formula  space group  case  theory  remark  result
individual Ta atom on the (111) surface of Ir  -  adsorbed without reacting with the surface  DFT (PBEsol)  the same calculation in r2SCAN+rVV10 missed its lab check  −E_ads, relative to the free atom (positive for stable adsorption) 8.81 eV
NiTe  R-3m, No. 166  DFT-r2SCAN optimised crystal structure  PBEsol + Boltzmann transport with a constant mean free path  the same calculation in r2SCAN missed its lab check; without dispersion, so weakly bound layers or chains may lie too far apart  Hall carrier concentration n_H at 295 K (from the magnitude of the mean R_H) 3.73 ×10²² cm⁻³; μ_H/λ at 295 K (mean free path λ in nm) 1.46 cm²/(V s)
Y–Ti co-doped polar o-phase HfO₂ (Pca2_1) with Y on 6.25% and Ti on 3.12% of cation sites, compensated by vacancies on 1.56% of O sites  -  fully relaxed, single Hf₂₉Y₂TiO₆₃ SQS  r²SCAN+rVV10  -  mean Bader net atomic charge on yttrium 2.25 e; mean Bader net atomic charge on hafnium 2.73 e; mean Bader net atomic charge on titanium 2.32 e; mean Bader net atomic charge on oxygen -1.36 e
P21/c Hf₀.₅Zr₀.₅O₂  -  fully relaxed, single Hf₁₆Zr₁₆O₆₄ SQS  r2SCAN meta-GGA  not checked against measurements  energy above the polar orthorhombic phase (Pca2_1) -55.7 meV per formula unit
Mo(CH₂CHCHCH₂)₂(ads) → Mo(CH₂CHCHCH₂)(ads) + CH₂CHCHCH₂(ads) on Mo(110)  -  -  optB88-vdW//rev-vdW-DF2  the same calculation in rev-vdW-DF2 missed its lab check; the barrier may be too low, as DFT didn't follow the whole path; the barrier may be far too high, as the path may not begin at the reactant's lowest pose  barrier height from the adsorbed reactant to the transition state 1.05 eV
adsorbate-free Rh(111) surface  -  ordered monolayer of the thiol C12H26S (R-SH → RS* + ½ H2, R = dodecyl)  BEEF-vdW on rev-vdW-DF2 geometries  this kind of calculation missed its lab check  surface density that minimises the energy per adsorbed molecule (4.02, 4.6 and 5.36 compared) 5.36 molecules/nm²
non-crystalline InGaZnO₄  -  O atom (bonded to 4 Zn; 3.00 Å from the defect) at an O vacancy (charge 0; the missing O was bonded to 2 In, 1 Ga and 1 Zn; nearest metals In at 1.9 Å, Zn at 2.0 Å, Ga at 2.0 Å, In at 2.1 Å and Zn at 3.3 Å)  HSE06 on r²SCAN geometries  such values missed their lab check; a learned potential made the glass  ¹⁷O NMR quadrupolar coupling parameter C_Q 2.54 MHz
Nb₂F₅  Im-3m, No. 229  -  optB88-vdW//rev-vdW-DF2  not checked against measurements; has imaginary modes; open d shells are described poorly without a U  formation free energy at 200 °C including harmonic vibrational contributions, with solid Nb and F₂ gas at 1 bar as reference states -2.627 eV per atom; formation free energy at 300 °C including harmonic vibrational contributions, with solid Nb and F₂ gas at 1 bar as reference states -2.567 eV per atom; formation free energy at 400 °C including harmonic vibrational contributions, with solid Nb and F₂ gas at 1 bar as reference states -2.507 eV per atom
dissociative ionization of gaseous GeH₂(SiH₃) by electron impact to give rearranged GeH(SiH₃)⁺, neutral H and 2 outgoing electrons  -  -  r²SCAN-D4//ωB97X-D3(BJ)  not checked against measurements  0 K thermochemical limit for the reaction 10.69 eV
gas-phase NH₂⁺ formation via e⁻ + HfCl₂(NH₂)₂ → HfCl₂(NH₂) + NH₂⁺ + 2e⁻  -  -  CCSD(T)//ωB97X-D3(BJ)  not checked against measurements  0 K thermochemical limit for the reaction 15.71 eV
hcp Co  P6₃/mmc, No. 194  Nb-vacancy complex (v_{Co}–Nb_{Co}), at the lowest point of the migration energy curve  DFT (PBEsol)  -  m_loc (solute) -0.5 μ_B; change in total magnetic moment due to the defect -6.6 μ_B
amorphous HfO₂ with 6.7 OH/nm²  -  reaction butanal → C4H7O* + H* (as an enolate), slab cell with a surface area of 1.19 nm²  HSE06-D3(BJ)//r²SCAN+rVV10  not checked against measurements; one patch of a glass that a learned potential made  reaction energy to the adsorbed products relative to the separated reactants (annealed surface) -1.02 eV
Si(111) capped by a monolayer of H, one on each topmost Si  -  etch step (*Si)SiF3 + HF(g) + H2O(g) → *SiH + H2O(g) + SiF4(g) (HF breaking the last Si-Si back bond, with H2O as the proton's relay; once the site has reacted with 2 HF), A = 1.15 nm² per surface cell  HSE06-D3(BJ)//r²SCAN+rVV10 with a ωB97M-V cluster correction  not checked against measurements  pre-reaction coadsorption energy of both molecules, negative when bound -0.71 eV; energy of the adsorbed products relative to the separated reactants, before desorption -1.53 eV
Gd-substituted wurtzite AlN (33.3% cation-site substitution)  -  uniform switching path through layered-hexagonal, (0001) film, ε_biax = -2%, one quasirandom Al₃₂Gd₁₆N₄₈ cell  DFT-LDA  the same calculation in r2SCAN+rVV10 missed its lab check; real films switch at far lower fields  intrinsic coercive field for forward switching, from the steepest slope of the energy path 41.6 MV/cm; ideal coercive field from the steepest point of the switching energy profile, backward 40.4 MV/cm
amorphous indium zinc oxide with an atomic In:Zn ratio of 1:3  -  O atom (neighbours Zn at 1.91 Å (which has 4 O), Zn at 1.92 Å (3 O), Zn at 1.98 Å (4 O), Zn at 2.03 Å (4 O); 2.33 Å from the defect) with the most spin in its sphere at an O vacancy holding two H (charge +1; as two H on metals; the missing O was bonded to 1 In and 3 Zn; nearest metals In at 1.9 Å, Zn at 2.1 Å, Zn at 2.2 Å, Zn at 2.4 Å and In at 3.3 Å)  r2SCAN meta-GGA  a learned potential made the glass; the structure isn't a minimum in HSE06; this form is never the stable one in HSE06  oxygen-17 isotropic hyperfine coupling (HFC) -36.0 MHz; principal ¹⁷O hyperfine coupling constant of smallest magnitude 5.0 MHz; intermediate-magnitude principal component of the oxygen-17 hyperfine interaction 5.0 MHz; ¹⁷O HFC tensor principal value of greatest magnitude -116 MHz
alpha-quartz SiO₂  -  F at an interstitial site  HSE06 hybrid DFT  -  shortest F–Si separation, defect charge 0 1.61 Å; shortest F–Si separation, defect charge -1 1.72 Å
Si₃N₄/Al₀.₂₅Ga₀.₇₅N (polar faces)  -  mean line of the regular Si atoms inside the amorphous Si3N4 in a stack  r²SCAN ΔSCF on HSE06 geometries  one small model of the interface  Si 2p core-level energy below the Al₀.₂₅Ga₀.₇₅N valence band maximum, with one-point calibration to experiment 100.35 eV
YSi  Cmcm, No. 63  0.2 at% Si above stoichiometry  r²SCAN + dilute-defect thermodynamics  this method missed its lab check on diffusion in compounds  sum of effective formation and migration energies for Y interstitial diffusion along b at 300 °C 9.38 eV
organosilicate glass (SiCOH) with CH3/Si = 2/3 (Si₂₇C₁₈O₄₅H₅₄ model)  -  one HCl molecule, diffusion bottleneck in a single cell, its center 2.34 Å from the closest atom of the guest-free glass, closest contact d(H···H) = 1.97 Å  r²SCAN+rVV10  the glass is a bond-switching model; one of the path's saddles is unconfirmed, so the barrier may be too low; a lower path may be missing; the top is approximate, as no saddle converged  length of the jump through the saddle point 2.0 Å; largest net atomic displacement in the glass network on barrier crossing 0.9 Å; E_m of that single hop from its higher-energy site (coarser settings) 0.02 eV; energy barrier for that single jump from its lower-energy side at coarser settings 0.07 eV
MoSi₂  I4/mmm, No. 139  neutral missing Si atom  PBEsol on r²SCAN geometries  not checked against measurements; may not be converged with the cell's size  formation energy referenced to bulk Si 2.60 eV
scission of surface-bound CH₂C into surface-bound CH₂ and a carbon adatom on the Al/Co termination of CoAl(110)  -  -  harmonic transition-state theory on r²SCAN+rVV10//rev-vdW-DF2  the same calculation in rev-vdW-DF2 missed its lab check on barriers; a lower minimum than the products' lies just after the saddle; the slab's lower magnetic state isn't used  common logarithm of the rate constant of the back reaction in s⁻¹ per site, at 300 °C and unit coverages -0.7
amorphous multicomponent oxide with In, Ga and Zn cations in a mole ratio of 1:1:2  -  Ga atom (bonded to 4 O; 3.81 Å from the defect) at interstitial H (charge +1; as a hydroxyl; nearest metals Zn at 2.5 Å, Zn at 2.6 Å, In at 2.7 Å, In at 2.8 Å and Ga at 2.9 Å)  HSE06 on r²SCAN geometries  such values missed their lab check; a learned potential made the glass; includes a lasting rearrangement of the glass  ⁷¹Ga NMR quadrupolar coupling parameter C_Q 13.4 MHz
gas-phase reaction [GaH2Me]2 → 2 GaH2Me  -  -  a collision-limit estimate on ωB97M(2)//PBE0-D3(BJ)  not checked against measurements  upper-limit estimate of log10(k_∞ / s⁻¹) at T = 200 °C 6.4; upper-limit estimate of log10(k_∞ / s⁻¹) at T = 300 °C 8.3; upper-limit estimate of log10(k_∞ / s⁻¹) at T = 400 °C 9.7
aqueous [Ni(C3H2O4)(H2O)4]  -  octahedral, triplet, ligand bound by 2 carboxyl O; ligand, in any protonation state: malonate  ωB97M-V/SMD//B3LYP-D4 with no outer waters  -  HOMO eigenvalue -9.635 eV; orbital energy of the possibly diffuse LUMO 0.567 eV; continuum solvation free energy ΔG_solv -269.6 kJ mol⁻¹; μ 20.13 D
self-trapped holes (a peroxide at charge +2) in amorphous In-Zn oxide (In:Zn = 1:2)  -  on atoms within a few Å of an O site at the top of the valence band, originally bonded to Zn at 1.87 Å, Zn at 1.90 Å, Zn at 1.92 Å  HSE06 (relaxed in HSE06)  a learned potential made the glass; not checked against measurements, and a related check on crystals missed; one site in one model  (+2/0) defect level below the bottom of the conduction band 1.22 eV; (+2/+1) defect level below the bottom of the conduction band 0.88 eV; (+1/0) defect level below the bottom of the conduction band 1.55 eV; (+2/0) defect level above the top of the valence band 0.88 eV; (+2/+1) defect level above the top of the valence band 1.22 eV; (+1/0) defect level above the top of the valence band 0.55 eV
a-SiO₂ with OH:Si = 1:6 (Si₃₆O₇₅H₆ cell)  -  reaction Si-O + H2 → Si-H + H-O of one molecule with one Si-O bond, for cleavage of one 1.64 Å bond selected for a low transition-state energy, where the attacked Si has 4 O neighbors and the departing O has 2 Si neighbors, with an Si–O–Si angle of 120°  PBE0-D3(BJ) on r²SCAN+rVV10 geometries  barely checked against measurements; the glass is a bond-switching model; probably about 0.2 eV too low, to judge by coupled cluster on molecules  reaction barrier measured from the free molecule and the empty glass 2.10 eV; reaction barrier measured from the molecule's most stable state beside the bond 2.24 eV
an O vacancy with added N near the interface of amorphous Al2O3 on bixbyite In2O3(001)  -  1.9 Å into the amorphous Al2O3 from interface 1  r2SCAN meta-GGA  one site in one model; includes a wider rearrangement of the stack; a lower structure may be missing; not checked against measurements  binding energy of N relative to a free N atom (positive if bound), charge state +2 before and after binding 0.93 eV; BE w.r.t. free N atom (E_F at bixbyite In₂O₃ VB edge, positive = bound) 1.24 eV; binding energy relative to an isolated N atom with the Fermi level at midgap of bixbyite In₂O₃ (positive = bound) 0.93 eV; N binding energy E_b (free-atom reference, positive if bound, E_F at the bixbyite In₂O₃ CBM) 2.03 eV
Tc + I system (two neutral atoms in free space)  -  μ < 0 if I is δ−, lowest-energy electronic solution found  scalar-relativistic r²SCAN  -  permanent dipole moment (PDM) at R = 0.35 Å -3.94 D; permanent dipole moment (PDM) at R = 0.4 Å -3.32 D; permanent dipole moment (PDM) at R = 0.45 Å -3.73 D; permanent dipole moment (PDM) at R = 0.5 Å -4.06 D; permanent dipole moment (PDM) at R = 0.6 Å 0.45 D; permanent dipole moment (PDM) at R = 0.7 Å 0.09 D
non-crystalline Ga₂O₃  -  Ga atom (neighbours O at 1.82, 1.84, 1.86 and 1.91 Å; nearest metal Ga at 2.97 Å; 2.85 Å from the defect) at an O vacancy (charge +2; the missing O was bonded to 3 Ga; nearest metals Ga at 2.6 Å, Ga at 2.8 Å, Ga at 2.8 Å, Ga at 3.0 Å and Ga at 3.2 Å)  LAK on r²SCAN geometries  such values missed their lab check; a learned potential made the glass; the sign means little, as η is near 1  ⁷¹Ga NMR quadrupolar coupling parameter C_Q -19.2 MHz; electric field gradient asymmetry parameter 0.96
amorphous multicomponent oxide with In, Ga and Zn cations in a mole ratio of 5:1:6  -  O atom (neighbours Ga at 1.82 Å (which has 4 O), Zn at 1.90 Å (4 O), In at 2.16 Å (5 O); 2.71 Å from the defect) at interstitial H (charge -1; as H on metal; nearest metals Zn at 1.7 Å, Zn at 1.7 Å, Ga at 2.8 Å, Zn at 3.0 Å and In at 3.1 Å)  HSE06 ΔSCF on r²SCAN geometries  not checked against measurements; a learned potential made the glass; usually not the lowest form at this charge; without the cell's charged background, about 0.2 eV higher per unit of positive charge  E_B(O 1s) − ⟨E_B(O 1s, defect-free film)⟩ -0.25 eV
the gas-phase dissociative ionization e⁻ + Zr(MeCp)2Me → Zr(MeCp)2 + CH3⁺ + 2 e⁻  -  -  B2GP-PLYP-D3(BJ)//ωB97X-D3(BJ)  not checked against measurements  0 K thermochemical limit for the reaction 12.78 eV
V₂N  P-31m, No. 162  Ru atom occupying a N lattice site, most stable of the symmetry-inequivalent sites  RPBE on r²SCAN geometries  not checked against measurements  solution energy of Ru relative to bulk Ru and N₂ 5.82 eV